## GeO₂ (Cc), biaxial ε∥ = +0.75%, (001) plane
DFT (PBE) results
remark: doubtful
hole effective mass mh* harmonically averaged over directions: 4.978 mₑ

## PbSnSSe (Amm2), -3% uniaxial strain along [100], other dimensions held
GLLB-SC results
remark: doubtful
hole effective mass mh* harmonically averaged over directions: 0.170 mₑ

## BaCaTi₂O₆ (Amm2), biaxial ε∥ = -1%, (001) plane
TASK results
hole effective mass mh* harmonically averaged over directions: 1.384 mₑ

## Ga₂CS (R3m), uniaxial [0001] strain of -1%
MS2 results
hole effective mass mh* harmonically averaged over directions: 0.283 mₑ
strain energy per atom: 0.876 meV atom⁻¹
uniaxial stress (tension positive): -1.469 GPa